DFT results

Compound & Space group & Method & Remark & Ratio of bulk to shear moduli (K/G) & Compressional wave velocity [km/s] & Speed of sound (transverse waves) [km/s] & Average elastic wave velocity vm [km/s] & Debye temperature (ΘD) [K] & κL,min [W/m·K] \\
\hline
tetragonal FeAgZn2 & P4/mmm, no. 123 & r²SCAN & metallic, and in good metals electrons carry most of the heat & 3.60 & 4.32 & 1.94 & 2.19 & 270 & 0.78 \\
hexagonal BaYZn2Ge2 & P6_3/mmc, no. 194 & r²SCAN & metallic, and in good metals electrons carry most of the heat & 1.38 & 4.57 & 2.78 & 3.07 & 318 & 0.68 \\
Sc2GeP & Cmcm & r²SCAN & metallic, and in good metals electrons carry most of the heat & 1.52 & 6.58 & 3.89 & 4.31 & 481 & 1.1 \\
orthorhombic Nd2SnS5 & Pbam, no. 55 & r²SCAN & - & 1.98 & 4.89 & 2.69 & 2.99 & 317 & 0.72 \\
tetragonal RuOF & P4_2/m, no. 84 & r²SCAN & - & 3.35 & 6.17 & 2.85 & 3.21 & 424 & 1.3 \\
orthorhombic SrCa(CO3)2 & Pmc2_1, no. 26 & r²SCAN & - & 2.50 & 5.92 & 3.03 & 3.39 & 437 & 1.2 \\
orthorhombic Ca3Pd4Bi8 & Pbam, no. 55 & r2SCAN+rVV10 & metallic, and in good metals electrons carry most of the heat & 2.53 & 3.05 & 1.55 & 1.74 & 175 & 0.39 \\
monoclinic Cu2HgGeTeS3 & Cm, no. 8 & r²SCAN & - & 2.57 & 4.15 & 2.10 & 2.36 & 251 & 0.59 \\
Nb2MoO6 & P2/c & r2SCAN+U & - & 2.09 & 7.24 & 3.92 & 4.37 & 570 & 1.6 \\
Fe2MnGe & Fm-3m & r²SCAN & metallic, and in good metals electrons carry most of the heat & 2.14 & 5.15 & 2.76 & 3.08 & 400 & 1.1 \\
monoclinic Sc4Sb2AsP & P2/m, no. 10 & r²SCAN & metallic, and in good metals electrons carry most of the heat & 1.67 & 5.50 & 3.17 & 3.52 & 372 & 0.83 \\
tetragonal Mg5Rh3 & I4/mmm, no. 139 & r²SCAN & metallic, and in good metals electrons carry most of the heat & 1.92 & 5.41 & 3.00 & 3.34 & 395 & 1.0 \\
orthorhombic TiRu7O16 & Immm, no. 71 & r²SCAN & - & 2.48 & 7.78 & 3.99 & 4.47 & 607 & 1.8 \\
trigonal AuRhTeO6 & P-31c, no. 163 & r²SCAN & - & 4.10 & 4.81 & 2.06 & 2.33 & 304 & 0.95 \\
triclinic AgCu2CoF8 & P1, no. 1 & r2SCAN+U+rVV10 & - & 2.28 & 4.53 & 2.38 & 2.67 & 349 & 1.0 \\
pyrochlore Y2Ti2O7 & Fd-3m & r²SCAN & - & 1.84 & 8.40 & 4.71 & 5.25 & 688 & 1.9 \\
tetragonal SrAgGa2Al & I-4m2, no. 119 & r²SCAN & metallic, and in good metals electrons carry most of the heat & 1.65 & 4.50 & 2.61 & 2.90 & 312 & 0.71 \\
rhombohedral SrMg2Ag2Sn2 & R-3m, no. 166 & r²SCAN & metallic, and in good metals electrons carry most of the heat & 1.76 & 3.85 & 2.19 & 2.43 & 250 & 0.54 \\
orthorhombic Zn2NI & Pnma, no. 62 & r²SCAN & - & 2.58 & 4.12 & 2.08 & 2.33 & 257 & 0.63 \\
elpasolite Cs2NaSmCl6 & - & r2SCAN+rVV10 & - & 1.78 & 3.47 & 1.96 & 2.18 & 207 & 0.42 \\
cubic InO(OH) (indium oxyhydroxide) & P2_13, no. 198 & r²SCAN & - & 2.03 & 6.32 & 3.44 & 3.84 & 539 & 1.6 \\
MgTaSn & P4/nmm & r²SCAN & metallic, and in good metals electrons carry most of the heat & 2.45 & 4.07 & 2.09 & 2.34 & 253 & 0.60 \\
cubic Cr4RuRh & F-43m, no. 216 & r²SCAN & metallic, and in good metals electrons carry most of the heat & 2.00 & 6.77 & 3.71 & 4.13 & 536 & 1.5 \\
tetragonal LaIrGeO & P4/nmm, no. 129 & r²SCAN & metallic, and in good metals electrons carry most of the heat & 2.05 & 4.20 & 2.28 & 2.54 & 286 & 0.70 \\
FeB4 & Pnnm & r²SCAN & metallic, and in good metals electrons carry most of the heat & 1.38 & 11.0 & 6.66 & 7.36 & 1140 & 3.7 \\
ScTiAu4Al2 & P4/mmm & r²SCAN & metallic, and in good metals electrons carry most of the heat & 4.50 & 4.01 & 1.66 & 1.88 & 218 & 0.62 \\
NaLi3BaB6O12 & R-3 & r²SCAN & - & 1.86 & 6.14 & 3.44 & 3.83 & 521 & 1.5 \\
GdRuGa3 & Pm-3m & r²SCAN & metallic, and in good metals electrons carry most of the heat & 1.81 & 4.83 & 2.72 & 3.03 & 347 & 0.85 \\
tetragonal LaTiCo & P4/nmm, no. 129 & r²SCAN & metallic, and in good metals electrons carry most of the heat & 3.24 & 4.18 & 1.95 & 2.20 & 242 & 0.62 \\
orthorhombic Sr3Ag2Sn3 & Cmcm, no. 63 & r²SCAN & metallic, and in good metals electrons carry most of the heat & 1.63 & 3.64 & 2.11 & 2.34 & 226 & 0.46 \\
orthorhombic Nb2Ru2In & Cmcm, no. 63 & r²SCAN & metallic, and in good metals electrons carry most of the heat & 2.19 & 5.75 & 3.06 & 3.42 & 401 & 1.0 \\
tetragonal K2SrP4O12 & I-4, no. 82 & r²SCAN & - & 1.22 & 4.60 & 2.88 & 3.17 & 384 & 0.95 \\